DFT results

Within PBEsol, Ag$_{5}$AuSn$_{4}$Sb$_{4}$ (P$\bar{1}$, #2) (remark: doubtful: a label or description may not fit the structure that was computed) is found to have an energy of mixing from Au3Sn2Sb2 and Ag3Sn2Sb2 in the C2/m structure of 0.917 meV/atom.

AgAu5Sn4Sb4 (P-1) was studied in PBEsol (remark: doubtful: a label or description may not fit the structure that was computed), where its energy of mixing from Au3Sn2Sb2 and Ag3Sn2Sb2 in the C2/m structure equals -5.915 meV/atom.